First-principles data

At the transition-state theory on optB88-vdW//r2SCAN+rVV10 level, the reaction Ru(chd)(CO)3 → RuC9H8O3(NH2)* (in which the surface's Si-N bond parts, with what it took from the surface in brackets; Ru(chd)(CO)3 = tricarbonyl(1,3-cyclohexadiene)ruthenium) at a full inhibitor layer of butanal (bound by butanal → C4H8O*; 0.9 per nm²) on a-Si₃N₄ with an areal density of 4.3 per nm² for NH₂ and 4.3 per nm² for NH (1.16 nm² supercell, gas pressure 10 Pa) (remark: not checked against measurements; its edge-sharing tetrahedra may be unusually reactive; one patch of a glass that a learned potential made; the slab has a lower form; with estimated vibrations) shows a log k (base 10, k in s⁻¹) for the surface reaction from the adsorbed state at 250 °C of -1.6.
According to transition-state theory on optB88-vdW//r2SCAN+rVV10, the reaction Si(OH)(OtBu)3 → Si(OtBu)3* + OH* (Si(OH)(OtBu)3 = tris(tert-butoxy)(hydroxy)silane) on bare W(110) (1.13 nm² cell, gas at 10 Pa) (remark: r2SCAN+rVV10 missed its lab check on sticking probabilities; crowded by its periodic images; the adsorbed molecule has a nearly broken bond; the saddle may be that of another motion) has a log k (base 10, k in s⁻¹) for the surface reaction from the adsorbed state at 250 °C of 12.4.
According to transition-state theory on optB88-vdW//r2SCAN+rVV10, the reaction [C4H9O3P]H* + MoCl5 → [C4H9O3P]MoCl4* + HCl at a full inhibitor layer of butylphosphonic acid (bound by BuPO3H2 + OH* → PC4H10O3* + H2O; 3.3 per nm²), less one molecule per cell, on amorphous HfO₂ with 6.7 OH/nm² (1.19 nm² supercell, gas pressure 10 Pa) (remark: not checked against measurements; from a constrained structure, not a true saddle; one patch of a glass that a learned potential made; the true top may be higher; with estimated vibrations) has a log k (base 10, k in s⁻¹) for the surface reaction from the adsorbed state at 400 °C of 0.1.
According to transition-state theory on ωB97M-V//r2SCAN+rVV10, the reaction Mo(CO)6 → Mo(CO)5* + CO at a full inhibitor layer of HCOOH (bound by HCOOH + OH* → CHO2* + H2O; 4.1 per nm²), less one molecule per cell, on amorphous SiO₂ with 4.1 OH/nm² (1.45 nm² supercell, gas pressure 10 Pa) (remark: not checked against measurements; one patch of a glass that a learned potential made; the slab has a lower form; with estimated vibrations) has a log k (base 10, k in s⁻¹) for the surface reaction from the adsorbed state at 250 °C of -4.3.
According to transition-state theory on optB88-vdW//r2SCAN+rVV10, the reaction O-H* + Si2H6 → O-SiH2(SiH3)* + H2 on amorphous Al2O3 with 7.2 OH per nm² (1.11 nm² cell, gas at 10 Pa) (remark: r2SCAN+rVV10 missed its lab check on sticking probabilities; includes a surface proton's move; one patch of a glass that a learned potential made; the slab has a lower form; with estimated vibrations) has a log k (base 10, k in s⁻¹) for the surface reaction from the adsorbed state at 250 °C of 2.2.
According to transition-state theory on rev-vdW-DF2//r2SCAN+rVV10, the reaction Ru(C6H6)(chd) → Ru(chd)* + C6H6* (Ru(C6H6)(chd) = (benzene)(1,3-cyclohexadiene)ruthenium) at a full inhibitor layer of acetic acid (bound by AcOH → C2H3O2* + ½ H2; 7.6 per nm²) on bare Ru(0001) (1.57 nm² cell, gas at 10 Pa) (remark: not checked against measurements; a structure isn't fully relaxed; a surface atom is drawn up, over an unknown barrier; from a constrained structure, not a true saddle; the top may be a constrained point on the way into the layer; with estimated vibrations) has a log k (base 10, k in s⁻¹) for the surface reaction from the adsorbed state at 250 °C of -43.4.